Simulation summary

When gaseous CrBr3 is calculated with PBE0-D3(BJ), the Cr-Br distance (centre to ligand) is 2.269 Å, the intrinsic atomic orbital charge on the central Cr is 1.09 e and the Bader charge on the central Cr is 1.40 e. When gaseous CrBr2⁻ (sextet, anion of: chromium dibromide) is calculated with ωB97X-D3(BJ), the Cr-Br distance (center to ligand) is 2.463 Å and the Br-Cr-Br angle is 180 degrees. We ran ωB97X-D3(BJ) on gaseous CrBr2⁺ (quartet, cation of: chromium dibromide) and found that its Cr-Br distance (center to ligand) is 2.200 Å and its Br-Cr-Br angle is 122 degrees.